Calculated properties

We ran ωB97M-V//ωB97X-D3(BJ) on the gas-phase dissociation GaMe2(OH)⁺ → GaMe(OH) + CH3⁺ (remark: not checked against measurements) and found that its 0 K dissociation energy is 3.77 eV.
We ran DFT-HSE06 on the Cl_{C} defect in 4H-silicon carbide (4H polytype, charge 0, spin 1/2, on the hexagonal site of C, about Cs symmetry, nucleus: C with 4 Si at 1.88 to 1.89 Å, 4.38 Å from the atom with the most spin, mean of 2 alike) and found that its isotropic ¹³C hyperfine coupling constant is 20.4 MHz, its ¹³C anisotropic hyperfine parameter b (A∥ = a + 2b) is 1.55 MHz, its Voronoi spin population of the atom is 0.016 electrons, its atomic s spin population ρs (PAW sphere) is 0.003 electrons and its integrated p spin density inside the atomic PAW sphere is 0.009 electrons.
We ran r2SCAN ΔSCF on r2SCAN+rVV10 geometries on a surface Hf atom (bonded to 5 F and 2 O, and to N of the adsorbate; 1.0 Å below the adsorbate-free surface's top heavy atom) beside intact adsorbed Hf(NMe2)4 on fluorinated monoclinic HfO2(-111), with 18.3 F per nm² (coverage 0.76 per nm²) (remark: its lab check passed, but had no case like this; the surface is metastable, as it has a lower form; its calibration, in a metal, may not carry over; a bond of the surface opens; less sure, as electrons probably drifted into a level that the hole pulls down; less sure for a transition metal in a compound) and found that its hafnium 4f7/2 ionisation energy referred to the adsorbate-free surface's vacuum level after calibration against a single measured line is 25.22 eV.
When the band of the umbrella of SiH3 bonded to Ge (one mode per cell) at the reacting site after the step SiH4(g) → SiH3* + H* (at two bonded surface atoms (bare Ge and bare Ge)) on otherwise hydrogen-terminated Si(110) surface (A_cell = 1.3 nm²) is calculated with DFT-PBEsol (remark: not checked against measurements; the product may have lower forms), the out-of-plane IR intensity per cell is 91 km/mol.
We ran DFT-PBEsol on wurtzite AlN containing 27.1 at.% scandium relative to total cations ((0001) film, equibiaxial strain 0%, one SQS realization (Al₃₅Sc₁₃N₄₈), single polarization domain) (remark: not checked against measurements) and found that its 33 component of the piezoelectric stress tensor e is 2.37 C m⁻², its 31 component of the piezoelectric stress tensor e is -0.75 C m⁻², its 15 component of the piezoelectric stress tensor e is -0.27 C m⁻² and its substrate-clamped piezoelectric coefficient (e31,f) is -2.16 C m⁻².
When an O atom (bonded to 1 In, 1 Ga and 1 Zn; 3.02 Å from the defect) at interstitial H (charge +1; as a hydroxyl; nearest metals Ga at 2.5 Å, In at 2.6 Å, In at 2.8 Å, Zn at 2.8 Å and Ga at 2.8 Å) in amorphous InGaZnO4 is calculated with DFT-r2SCAN (remark: not checked against measurements; a learned potential made the glass; without the cell's charged background, about 0.2 eV higher per unit of positive charge; with the core hole its sign may differ), the O 1s BE shift (initial state only) vs. mean O BE of the defect-free film is 0.21 eV and the initial-state O 1s core-level shift (CLS) from the same atom's binding energy in the pristine structure is 0.10 eV.
We ran CCSD(T)//ωB97X-D3(BJ) on the gas-phase dissociation MoF5(OH) → MoF5 + OH (remark: not checked against measurements; some of this molecule's thresholds have a large triples correction) and found that its BDE(0 K) is 2.87 eV.
We ran PBEsol ΔSCF on r2SCAN+rVV10 geometries on a C atom (bonded to 3 C and Ru; one of 2 alike) of intact adsorbed tricarbonyl(2,3-dimethylbutadiene)ruthenium on clean Ru(0001) (surface coverage 0.99 nm⁻²) (remark: not checked against measurements; at best metastable, as a reacted form is lower; a charge-transfer final state, so the main line may lie higher) and found that its core-level C 1s binding-energy shift (relative to C bonded to 3 C and Ru in gaseous Ru(dmbd)(CO)3, after adding the adsorbate-free surface's work function) is -1.05 eV.
We ran rev-vdW-DF2 with spin-orbit coupling on a 4-layer stack of InSe in AbbA CaaC AccA CbbC stacking (stacking listed bottom to top, anions in uppercase) (remark: not checked against measurements) and found that its mean electrostatic potential at the atomic positions in layer 2 referenced to that in layer 1 (bottom layer counted first) is 29.1 mV, its mean electrostatic potential at the atomic positions in layer 3 referenced to that in layer 2 (bottom layer counted first) is 0.0 mV and its mean electrostatic potential at the atomic positions in layer 4 referenced to that in layer 3 (bottom layer counted first) is -29.1 mV.
When polar orthorhombic ZrO₂ (space group 29) with cation-site Y at 6.25% and compensating O vacancies on 1.56% of the O sublattice (epitaxially strained to the (001) plane of the polar phase at +3% biaxial strain, in its own lowest-energy orientation, single Zr₃₀Y₂O₆₃ SQS) is calculated with r2SCAN+rVV10 (remark: not checked against measurements), the min(apc, bpc, cpc) is 4.986 angstrom, the intermediate pseudocubic lattice parameter is 5.229 angstrom and the max(apc, bpc, cpc) is 5.439 angstrom.
We ran ωB97M-V//ωB97X-D3(BJ) on gaseous MoMe(CO)2 (name: dicarbonyl(methyl)molybdenum) (remark: a ground state's spin is unsure) and found that its weight of Mo-centered 4d orbitals in the relaxed anion's excess-electron orbital is 56 %, its weight of O-centered 2p orbitals in the relaxed anion's excess-electron orbital is 22 %, its weight of C-centered 2p orbitals in the relaxed anion's excess-electron orbital is 19 % and its RMS orbital radius of the additional electron in the relaxed negative ion is 1.7 angstrom.
When Al(N(CH3)3) adsorbed on Ir(111) is calculated with rev-vdW-DF2 (remark: this method missed its lab check), the ΔEf [Al(s), CH₄(g), NH₃(g), H₂(g) reference] is -0.48 eV.
We ran r2SCAN+rVV10 on Te substituting for Se in free-standing monolayer 1T-HfSe₂ and found that its stable defect charge q (EF = midgap) is 0.00 e.
We ran ωB97M-V//r2SCAN+rVV10 on the reaction [C4H10O2Si]H* + HfCp(NMe2)3 → [C4H10O2Si]Hf(C5H5)(NMe2)2* + HNMe2 (HfCp(NMe2)3 = (cyclopentadienyl)tris(dimethylamido)hafnium) at a full inhibitor layer of butyltrihydroxysilane (bound by Si(nBu)(OH)3 + H* → SiC4H11O2* + H2O; 2.8 per nm²) on amorphous SiO₂ with 4.1 OH/nm² (slab cell with a surface area of 1.45 nm²) (remark: not checked against measurements; from a constrained structure, not a true saddle; one patch of a glass that a learned potential made; the slab has a lower form; the true top may be higher) and found that its transition-state level, with the zero of energy at the separated reactants is -0.63 eV and its activation barrier from the adsorbed state is 0.50 eV.
When a vacancy of O next to interstitial H in Si2N2O (Cmc21) (charge -2, spin 1/2, about C1 symmetry, nucleus: Si with 1 O at 1.65 Å and 3 N at 1.69 to 1.76 Å, 3.4 Å from the atom with the most spin) is calculated with DFT-HSE06, the Voronoi spin population of the atom is 0.007 electrons, the atomic s spin population ρs (PAW sphere) is 0.004 electrons and the integrated p spin density inside the atomic PAW sphere is 0.003 electrons.
We ran LAK on r2SCAN geometries on an O atom (neighbours Ga at 1.80 Å (which has 4 O), Ga at 1.83 Å (4 O), In at 2.22 Å (4 O); 3.0 Å from the defect) at an O vacancy (charge 0; the missing O was bonded to 1 In and 3 Ga; nearest metals In at 1.8 Å, Ga at 1.9 Å, Ga at 2.3 Å, Ga at 2.3 Å and Ga at 3.2 Å) in amorphous ternary oxide containing indium and gallium in a mole ratio of 1 to 2 (remark: such values missed their lab check; a learned potential made the glass) and found that its electric quadrupole coupling constant C_Q of the O-17 nucleus is 4.53 MHz and its asymmetry parameter of the nuclear quadrupole interaction is 0.42.
We ran optB88-vdW//rev-vdW-DF2 on the reaction SiFI3* → SiI3* + F* on Ni-terminated δ-Ni2Si(100) (axes b < a < c) (remark: not checked against measurements) and found that its ΔrE for separately adsorbed species is -0.60 eV.
We ran RPBE//rev-vdW-DF2 on the surface reaction CH₃CH* → CH₃C* + H* on the Si-terminated PtSi(011) surface (axes b < a < c) (remark: not checked against measurements; the surface itself rearranges) and found that its ΔrE for separately adsorbed species is 0.31 eV.
We ran PBE0-D3(BJ)//ωB97X-D3(BJ) on the gas-phase ion-pair formation e⁻ + ZnEt2(NMe3) → ZnEt(NMe3)⁺ + C2H5⁻ + e⁻ (remark: not checked against measurements) and found that its thermodynamic threshold energy at 0 K is 7.79 eV.
When Si(nPr)(OMe)3 adsorbed on β-Si3N4(0001) with 6.0 NH2 and 6.0 NH per nm² (coverage 0.67 per nm², intact) is calculated with r2SCAN+rVV10 (remark: not checked against measurements), the electronic adsorption energy ΔE_ads, exothermic negative is -0.77 eV.
When the reaction Co(iPr-amd)* → Co(CH3CH(CH3)NC(CH3)NC(CH3)CH3)* + H* on Co/Si-terminated CoSi(100) (iPr-amd: N,N'-diisopropylacetamidinate) is calculated with RPBE//rev-vdW-DF2 (remark: the barrier may be too low, as DFT didn't follow the whole path), the activation energy from the adsorbed reactant is 1.30 eV.
When tetragonal (P42/nmc) ZrO2 (clamped to the polar phase's (011) plane at +1% biaxial strain, in its own lowest orientation) is calculated with r2SCAN+rVV10, the average QTAIM atomic charge of Zr is 2.69 e and the average QTAIM atomic charge of O is -1.35 e.
We ran rev-vdW-DF2//r2SCAN+rVV10 on the reaction MoCp2H2 → MoH2(C5H5)* + C5H5* (MoCp2H2 = bis(cyclopentadienyl)dihydridomolybdenum) at a full inhibitor layer of bis(dimethylamino)dimethylsilane (bound by SiMe2(NMe2)2 → SiC4H12N* + C2H6N*; 1.1 per nm²), less one molecule per cell, on clean (100) surface of TiN (slab cell with a surface area of 1.78 nm²) (remark: not checked against measurements) and found that its ΔEr for forming the adsorbed products from the non-interacting reactants is -1.92 eV.
When an isolated system of one neutral argon atom and one neutral lead atom (zero of energy at infinitely separated atoms, lowest electronic state obtained) is calculated with scalar-relativistic CCSD(T) (remark: not checked against measurements; lacks spin-orbit coupling, which matters here), the interaction energy at a separation of 1.6 Å is 19.97 eV, the interaction energy at a separation of 1.8 Å is 9.687 eV, the interaction energy at a separation of 2 Å is 4.664 eV, the interaction energy at a separation of 2.2 Å is 2.195 eV, the interaction energy at a separation of 2.4 Å is 0.984 eV and the interaction energy at a separation of 2.6 Å is 0.399 eV.